When Sr2PdLiAs2 (space group Amm2) is calculated with r2SCAN, the calculated VBM–CBM gap is 0.00 eV. When P substituting for S (3-fold site) in AgPbAsS3 (space group P21/c) (1 in 12) is calculated with PBEsol, the substitution energy is 1.43 eV. When NbSn2 (space group I4/mmm) is calculated with PBEsol, the E_f is -0.17 eV/atom. We ran PET-OMat-S+D3(BJ) (machine-learned potential) on perovskite RbMnF3 (remark: not the ground state) and found that its V/N is 15.7 Å³/atom. We ran LDA on Sc2Zn2Sn (space group C2/m) and found that its V/N is 18.0 Å³/atom. When Ta2WMn (space group Fm-3m) is calculated with PBEsol, the average DOS within approximately ±0.2 eV of the Fermi level is 0.621 states/eV per atom and the average v_F is 4.958 10⁵ m/s. We ran PBEsol on D019 Ti3In (space group P6_3/mmc) and found that its average DOS within approximately ±0.4 eV of the Fermi level is 1.241 states/eV per atom. We ran r2SCAN on V9Ir(1 0 0) surface (space group C2/m) (slab thickness = 6.0 Å) (remark: doubtful) and found that its WF is 4.07 eV. When neutral Vac(Te) in Mo2SSe2Te (space group R3m) (24-atom supercell, elemental reference states) is calculated with HSE06 (remark: doubtful: it includes the strain energy of another functional's geometry), the defect formation enthalpy ΔH_f is 2.06 eV. We ran HSEsol on CoCu7(0 1 0) surface (space group P2_1/m) (slab thickness = 5.0 Å) (remark: doubtful: it includes the strain energy of another functional's geometry) and found that its surface energy γ is 1.82 J/m^2. When MgZn3Sn2O8 (space group Imm2) is calculated with DD-PBE0, the calculated largest E_g near the Fermi energy is 3.864 eV and the calculated gap between the highest occupied and lowest unoccupied levels is 3.864 eV. When neutral Vac(Y) in Y2HfO5 (space group C2/c) (32-atom host supercell) is calculated with HSE06, the calculated largest E_g near the Fermi energy is 3.307 eV, the calculated gap between the highest occupied and lowest unoccupied levels is 1.906 eV, the total spin magnetic moment of the cell is 3 μB and the highest spin magnetic moment among all atomic sites is 0.836 μB. When a sheet of SnWMoS6 (space group Cm) (2 layers) is calculated with LDA, the calculated lowest direct bandgap is 0.510 eV. We ran HLE17 on Sc4ZnS2 (space group Cmcm) and found that its average DOS within approximately ±0.4 eV of the Fermi level is 0.814 states/eV per atom. When LaPdNiSb2 (space group P4/nmm) is calculated with PBEsol, the K_0 is 110 GPa. When the (110) surface of Ra2LuMoO6 (space group Fm-3m) (5.9 Å film) is calculated with r²SCAN+D3(BJ), the WF is 3.15 eV. When Pd(Y) (site 1 of 2) in C-type Y2O3 (1/16 substitution) is calculated with HSE06 (remark: doubtful), the calculated largest E_g near the Fermi energy is 2.536 eV. In the lab, undoped Y2O3 (Ia-3) shows a band gap of 5.6 eV (approximate). When Nb(Si) in CsCl-type RuSi (space group Pm-3m) (1/16 substitution) is calculated with r2SCAN, the unit-cell parameter a is 2.932 Å, the average distance from the dopant site to its 8 nearest neighbors is 2.591 Å and the relative variation of the volume per atom is 1.920 %. When Mg2Sc2Ag3(0001) surface (space group R-3m) (slab thickness = 14.2 Å) is calculated with rMS-RPBEl, the average DOS within approximately ±0.2 eV of the Fermi level is 0.666 states/eV per atom. We ran BLYP on ordered Sb2Se1.5Te1.5(0 0 1) surface (space group Immm) (slab thickness = 10.8 Å) (remark: doubtful) and found that its WF is 4.08 eV. We ran PET-OMAD-S (machine-learned potential) on Lu4CS3 (space group Cmmm) and found that its E_f is -1.57 eV/atom. When the (100) surface of TiBi2 (space group Fddd) (4.3 Å film) is calculated with r2SCAN, the surface energy γ is 0.72 J/m^2. We ran N12 on Sc3RhGaAl2SnGe (space group Pm) and found that its calculated VBM–CBM gap is 0.00 eV. We ran r²SCAN+D3(BJ) on an isolated sheet of MgSb2F8 (space group C2/m) (1-layer) and found that its electron affinity is 1.17 eV. When K2HgCl4(0 1 0) surface (space group C2/m) (slab thickness = 10.4 Å) is calculated with r²SCAN+D4 (remark: doubtful: it includes the strain energy of another functional's geometry), the surface energy γ is 0.18 J/m^2. When the (010) surface of Ba2IrO3 (space group Immm) (8.0 Å film) is calculated with SG4 (remark: doubtful: it includes the strain energy of another functional's geometry), the surface energy γ is 0.92 J/m^2. When Cr8Co (space group I4/mmm) is calculated with r2SCAN (remark: doubtful), the V/N is 11.4 Å³/atom. We ran PET-OMat-S (machine-learned potential) on neutral Vac(As) (site 3 of 3) in In5AlAs6 (space group P31m) (36-atom supercell, elemental reference states) and found that its defect formation enthalpy ΔH_f is 2.24 eV. When neutral Au(Zn) in PdAu2Zn2 (space group R-3m) (35-atom host supercell) is calculated with OFR2, the average DOS within approximately ±0.4 eV of the Fermi level is 0.245 states/eV per atom. When PtSn2(0 1 0) surface (space group P2_1/c) (slab thickness = 13.1 Å) is calculated with r2SCAN, the surface energy γ is 0.85 J/m^2. When FrSeO2F(0 1 0) surface (space group P2_1/m) (slab thickness = 9.9 Å) is calculated with sX-LDA, the electron affinity is 2.80 eV. We ran HISS on ordered AlP0.5As0.5(1 1 0) surface (space group I-42d) (slab thickness = 3.9 Å) and found that its calculated VBM–CBM gap is 3.18 eV.